Computed values

otherwise H-covered Si(110), reaction CH3* + H* → CH4(g) (recombinative desorption) at two top atoms that surface each other across a trough (Si-CH3 and Si-H), 1.25 nm² cell; transition-state theory on r2SCAN+rVV10 (remark: this method missed its lab check on barriers); lg(k/s⁻¹), path start → TS, at 400 °C -8.3; lg(k/s⁻¹), path start → TS, at 600 °C -3.3; lg(k/s⁻¹), path start → TS, at 800 °C -0.2; lg(k/s⁻¹), path start → TS, at 1000 °C 1.9
α-cristobalite SiO2(101) with 4.9 single silanols per nm², reaction O-SiPh(OMe)2* + H2O → O-SiPh(OH)(OMe)* + MeOH (co-reactant's ligand exchange; following O-H* + SiPh(OMe)3 → O-SiPh(OMe)2* + MeOH; the grafted Si is bonded to one O of the surface), 1.63 nm² cell; transition-state theory on r2SCAN+rVV10 (remark: this method missed its lab check on barriers; a higher saddle may lie on the way); log10 of the rate coefficient in s⁻¹ for crossing the barrier out of the adsorbed state at 300 °C 1.3; log10 of the rate coefficient in s⁻¹ for crossing the barrier out of the adsorbed state at 400 °C 2.7
clean Si(001)-(2×1) surface, reaction Si3H8(g) → SiH(SiH3)2* + H* (dissociative adsorption; SiH(SiH3)2 goes to the Ge atom and H to the Si atom) at neighbouring atoms of two dimers in one row (bare Si and bare Ge), 2.36 nm² cell; transition-state theory on rev-vdW-DF2//r2SCAN+rVV10 (remark: r2SCAN+rVV10 missed its lab check on barriers; a state with two lone dangling bonds may have a lower, spin-polarized form); log10 of the rate coefficient in s⁻¹ for crossing the barrier out of the adsorbed state at 800 °C 10.3; log10 of the rate coefficient in s⁻¹ for crossing the barrier out of the adsorbed state at 1000 °C 10.6